compound & symmetry & observed & functional & result \\
\hline
GeS & P31c & GeS (amorphous): density 3.31 g/cm³ (red-brown form, specific gravity) & optB86b-vdW & mass per unit volume 3.89 g/cm^3; decomposition energy ΔE$_d$ (compound minus competing phases) 40 meV per atom \\
Ni$_{16}$Si$_7$PoO$_{32}$ & No. 215 & - & r2SCAN+U & mass per unit volume 5.68 g/cm^3 \\